Calculated properties

[r²SCAN] WO2Te (P4/mmm): density of states within about 0.2 eV of the Fermi level = 0.125 states/eV per atom